Computed values

[r2SCAN+rVV10 on rescaled r2SCAN geometries] cubic OsAl [Pm-3m], B_{i}, under 1 bar each of B2H6 and H2, if no compound forms (remark: not checked against measurements): log₁₀ c_eq (dissolved B atoms per host atom, T = 100 °C) = -7.0
[r2SCAN on rescaled RPBE geometries] hexagonal Co [P63/mmc], B_{i}, ferromagnetic, under 1 bar each of B2H6 and H2, if no compound forms (remark: the same calculation in RPBE missed its lab check on heats of solution; this functional tends to overestimate metals' moments): log₁₀ c_eq (dissolved B atoms per host atom, T = 100 °C) = -6.4
[r²SCAN] cubic Ni3Si [Pm-3m], B_{i}, under 1 bar each of B2H6 and H2, if no compound forms (remark: not checked against measurements): log₁₀ c_eq (dissolved B atoms per host atom, T = 100 °C) = -7.6, log₁₀ c_eq (dissolved B atoms per host atom, T = 400 °C) = -2.3
[PBEsol on rescaled r2SCAN geometries] cubic Rh [Fm-3m], B bound to a monovacancy, vacancies in equilibrium, under 1 bar each of B2H6 and H2, if no compound forms (remark: not checked against measurements): log₁₀ c_eq (dissolved B atoms per host atom, T = 100 °C) = -8.3
[PBEsol on rescaled r2SCAN geometries] cubic TaC [Fm-3m], B_{i}, under 1 bar each of B2H6 and H2, if no compound forms (remark: not checked against measurements): log₁₀ c_eq (dissolved B atoms per host atom, T = 100 °C) = -42.5, log₁₀ c_eq (dissolved B atoms per host atom, T = 400 °C) = -21.1, log₁₀ c_eq (dissolved B atoms per host atom, T = 800 °C) = -11.1
[r²SCAN] cubic CoAl [Pm-3m], B_{i}, under 1 bar each of B2H6 and H2, if no compound forms (remark: not checked against measurements; run without spin, though r2SCAN would give the crystal moments): log₁₀ c_eq (dissolved B atoms per host atom, T = 100 °C) = -40.8, log₁₀ c_eq (dissolved B atoms per host atom, T = 400 °C) = -20.3, log₁₀ c_eq (dissolved B atoms per host atom, T = 800 °C) = -10.7
[r2SCAN+rVV10 on rescaled r2SCAN geometries] cubic Ir [Fm-3m], B bound to a monovacancy, vacancies in equilibrium, under 1 bar each of B2H6 and H2, if no compound forms (remark: not checked against measurements; beyond the dilute limit, so only a formal value): log₁₀ c_eq (dissolved B atoms per host atom, T = 800 °C) = -0.5
[r2SCAN+rVV10 on rescaled r2SCAN geometries] cubic Cu [Fm-3m], B_{i}, under 1 bar each of B2H6 and H2, if no compound forms (remark: the same calculation in r2SCAN missed its lab check on heats of solution): log₁₀ c_eq (dissolved B atoms per host atom, T = 100 °C) = -16.5, log₁₀ c_eq (dissolved B atoms per host atom, T = 400 °C) = -6.9, log₁₀ c_eq (dissolved B atoms per host atom, T = 800 °C) = -2.3